DFT results

Calculations on AlC2Ti (P4/mmm, tetragonal) (cell parameters taken from HfAlC2) with DFT-LDA yield a DOS near EF (about ±0.2 eV) of 0.553 states/eV per atom and a mean carrier speed at the Fermi energy of 4.176 10⁵ m/s. Calculations on Cu2IrZn (P4/mmm, tetragonal) with r²SCAN yield a DOS near EF (about ±0.2 eV) of 0.475 states/eV per atom and a mean carrier speed at the Fermi energy of 5.163 10⁵ m/s. With HSE, we obtain for K2NbO6Ru (Fm-3m, cubic) (remark: doubtful: a missing or small moment may come from starting with too little spin, or none) a DOS near EF (about ±0.2 eV) of 0.452 states/eV per atom. With HSE, we obtain for Co2Si2TaTi (Amm2, orthorhombic) (-3.6% (010) biaxial strain) a DOS near EF (about ±0.2 eV) of 0.501 states/eV per atom, an energy difference ΔE with respect to the unstrained lattice of 21.22 meV per atom and a mean in-plane stress σ∥ (positive = tensile) of -6.193 GPa. With HSE06+D3(BJ), we obtain for NbSn2Te2 (I4/mmm, tetragonal) a DOS near EF (about ±0.2 eV) of 0.405 states/eV per atom. With r²SCAN, we obtain for CoFeNbSi (F-43m, cubic) a DOS near EF (about ±0.2 eV) of 0.222 states/eV per atom, a mean carrier speed at the Fermi energy of 2.809 10⁵ m/s, a spin polarization around the Fermi energy of 96.81 %, a Hill-averaged shear modulus GH of 93.49 GPa, a Young's modulus E in the Hill approximation of 247.5 GPa and an elastic constant C11 of 329.5 GPa. With r²SCAN, we obtain for Sc2Se (P4/nmm, tetragonal) a DOS near EF (about ±0.2 eV) of 0.754 states/eV per atom. With GGA-PBEsol, we obtain for TiAs (P63/mmc) (+3% uniaxial strain along [11-20]) a DOS near EF (about ±0.2 eV) of 0.443 states/eV per atom, an energy difference ΔE with respect to the unstrained lattice of 6.699 meV per atom and an applied uniaxial stress (σ > 0 for tension) of 4.226 GPa. Calculations on Al3PtRu2 (Cmmm, orthorhombic) (pressurized to 3 GPa) with r²SCAN yield a DOS near EF (about ±0.2 eV) of 0.215 states/eV per atom. Calculations on AgAuIn (R-3m, rhombohedral) with r²SCAN yield a DOS near EF (about ±0.2 eV) of 0.341 states/eV per atom, an elastic constant C11 of 115.1 GPa, an elastic constant C12 of 75.63 GPa, an elastic constant C13 of 67.20 GPa, an elastic constant C33 of 74.71 GPa and an elastic constant C44 of -12.44 GPa. With LDA+SOC, we obtain for AuS2V (R-3m, rhombohedral) a DOS near EF (about ±0.2 eV) of 0.463 states/eV per atom. With rVV10, we obtain for sudovikovite (PtSe2) a DOS near EF (about ±0.2 eV) of 0.268 states/eV per atom and a mean carrier speed at the Fermi energy of 3.964 10⁵ m/s.